First-principles data

When Ac4PoTe5 [Pmc21, no. 26] is calculated with r2SCAN+rVV10, the net spin moment is 0.00 μ_B/atom. When As2Se3 [C2/m, no. 12] is calculated with r2SCAN+rVV10, the net spin moment is 0.00 μ_B/atom.